Calculations on Mg6Rh2Pt in P-3m1 (ε_biax = +2% in the (0001) plane) with DFT (PBEsol) yield a computed energy gap of 0.0 eV.
With HSE06 hybrid DFT, we obtain for TaCuAl in Imma a computed energy gap of 0.0 eV.
Calculations on WVTe4 in Cm with HSE06 hybrid DFT yield a computed energy gap of 0.0 eV.
Calculations on Sr2Cu2CdGe3 in Amm2 with optB88-vdW yield a computed energy gap of 0.0 eV.
With HSE06 hybrid DFT, we obtain for WAs in Pnma (+3% (001) biaxial strain, out-of-plane dimension fixed) a computed energy gap of 0.0 eV.
Calculations on TiVN2 in R-3m (+2.4% uniaxial strain along [11-20]) with MS-PBEl yield a computed energy gap of 0.0 eV.
Calculations on SrGaSiH in P3m1 with evGW0@r2SCAN yield a computed energy gap of 1.1 eV.
With r2SCAN meta-GGA, we obtain for ordered Zr0.5Ti0.5PdCuAl in P-4m2 (uniaxial strain ε = +2.25% along [001]) a computed energy gap of 0.0 eV.
With HSE06 hybrid DFT, we obtain for KBeP in P63/mmc a computed energy gap of 1.9 eV.
Calculations on MoInO2 in R-3m with PBEsol+DMFT yield a computed energy gap of 0.0 eV.
Calculations on CaHfN2 in R-3m (ordered, space group P2/m) with r2SCAN meta-GGA yield a computed energy gap of 0.9 eV.
Calculations on HfSnO4 in P-4m2 with MS2 yield a computed energy gap of 2.2 eV.
Calculations on C54 titanium disilicide in Fddd (applied [100]–[001] shear of +2.25%) with HSE12s yield a computed energy gap of 0.0 eV. When unstrained TiSi2 (face-centred orthorhombic, Fddd) is measured, the band gap is 0 eV (a metal, no gap).
Calculations on Ba2RuZnN in P4/mmm with DFT-LDA yield a computed energy gap of 0.0 eV.
Calculations on C18H12N4 in P-1 (at 2 GPa) with SCC-DFTB+LJ (tight binding) yield a computed energy gap of 1.8 eV.
With r2SCAN meta-GGA, we obtain for MnFePtNi in Pmmm (ε_biax = +1.5% in the (001) plane) a computed energy gap of 0.0 eV.